AM05 run on HfNi6Sn (#123) (remark: doubtful: the average over energy may be far from the value at the Fermi level itself, and can even change the other way) finished: density of states within about 0.4 eV of the Fermi level = 0.561 states/eV per atom